Formula; Symmetry; Functional; Result
TiPtFeAl; I-4m2; GGA-PBEsol; "mean density of states in a window of roughly ±0.4 eV centred on EF 0.517 states/eV per atom; spin polarization near the Fermi level 55.86 %; highest Γ-point phonon frequency of the simulation cell 347.2 1/cm; maximum local spin moment 1.153 μB"
Y5Zn; P4/mmm; HSE06; mean density of states in a window of roughly ±0.4 eV centred on EF 1.117 states/eV per atom